Q: What does r²SCAN+D3(BJ) give for orthorhombic AgNCO (Cmcm, No. 63)?
A: The frequency of the lowest Γ-point optical mode (negative values denote imaginary frequencies) is 21.67 cm-1.

Q: What does PET-OMAD-S (machine-learned potential) give for tetragonal Ta<sub>2</sub>Co (I4/mcm, No. 140) (under biaxial strain of -2% in the (001) plane)?
A: The strain energy per atom is 13.33 meV per atom and the mean in-plane normal stress in the tension-positive convention is -7.279 GPa.

Q: What does PBEsol give for tetragonal AgTlTe (P4/nmm, No. 129) (remark: doubtful)?
A: The mean high-frequency relative permittivity is 17.65 and the static refractive index n(0) averaged over directions is 4.201.

Task: estimate the optB88-vdW result for tetragonal ordered Mg<sub>0.25</sub>Zn<sub>0.75</sub>ZrRh (I4mm, No. 107) (-2.4% axial strain along [001] at fixed cross-section).
Answer: average DOS within approximately ±0.4 eV of the Fermi level 0.600 states/eV per atom